| compound | symmetry | system | theory | remark | substitution energy [eV] |
|---|---|---|---|---|---|
| CdIn2Se4 | P-42m, No. 111 | point defect Au_{Cd}, 1/4 substitution | rSCAN | doubtful: it includes the strain energy of another functional's geometry | 2.41 |
| Al2Cu | P-3m1 | Ga substituting for Al, under +2% of biaxial strain in the (0001) plane ({111} on the underlying cubic axes), 1 in 18 | DFT-LDA | doubtful: it includes the strain energy of another functional's geometry | 0.12 |